At the transition-state theory on r2SCAN+rVV10 (no better than guessing on published processes) level, the initial uptake of HfCl4 after the inhibitor ethanol (100 Pa; a layer with a one-molecule gap in each cell wherever it stays) on bare Co(0001) vs. a-SiO₂ (4.1 OH/nm²) (precursor at 10 Pa) (remark: this method missed its lab check on sticking probabilities; first steps on ideal surfaces, not a film's selectivity; one patch of a glass that a learned potential made; the slab has a lower form; this approach missed its lab check on selectivity; uptake on Co(0001) is rough) shows a log10 of the uptake rate on Co(0001) over that on SiO2 (250 °C) of -4.6.